When Sc3TiBi2P2 (P3m1, trigonal) is calculated with GGA-PBEsol, the volume is 20.7 Å³/atom.
When RuCo8 (I4/mmm) is calculated with MACE-MPA-0 (machine-learned potential), the volume is 11.3 Å³/atom.
When Mg2Si2GeO8 (C2, monoclinic) is calculated with r2SCAN+D3(BJ)-ATM, the volume is 9.3 Å³/atom.
We ran r²SCAN on SrCd2AgZn (Fmm2, orthorhombic) and found that its volume is 24.0 Å³/atom.